[r2SCAN] Ba₃VN₃ (#176): largest site-resolved magnetic moment = 0.33 μ_B, μ_0M_s = 0.07 T, unsigned degree of spin polarisation at EF = 65 %, E(lowest non-FM order) − E(FM) = 5 meV per magnetic atom
[r2SCAN] Eu₂CuAl₄Ge₂ (#139): calculated band-gap energy = 0.0 eV
[r2SCAN] V₃S₄ (#176), no spin: density = 4.03 g/cm³, cohesive energy Ec = 4.85 eV/atom, DOS(EF) = 0.55 per eV per atom
[r²SCAN+U] TiOF (#14): spin polarisation of the current along its most favourable direction = 0.0 %, maximum altermagnetic spin splitting = 0.00 eV, average AM spin splitting = 0.000 eV, stabilization energy of the best altermagnetic state over the best non-altermagnetic state = -19.3 meV per magnetic atom
[r2SCAN] CoFeO(PO₄) (#74): net magnetization = 0.2 Bohr magnetons per atom
[r2SCAN] Mn₃CuZn (#107): density = 7.12 g/cm³, cohesive energy Ec = 3.10 eV/atom, DOS(EF) = 0.43 per eV per atom
[r2SCAN] Fe₆N₅ (#166): density = 5.67 g/cm³, cohesive energy Ec = 4.77 eV/atom, DOS(EF) = 0.336 per eV per atom
[r2SCAN] RbRh₂Ge₂ (#139): net magnetization = 0.0 Bohr magnetons per atom